Computed values

[rev-vdW-DF2] SiH2Cl2 adsorbate on delta-Ni2Si(100) indexed with b < a < c, Ni termination, precovered with Cl at 5.7 nm⁻², 1.05 nm² surface supercell (remark: the layer rearranges into a higher form than its reference, and a lower one may exist): sum of net atomic Bader charges over the adsorbate = 0.02 e, ΔΦ_ads = -0.16 eV, highest adsorbate normal-mode frequency (harmonic approximation) = 1709 cm-1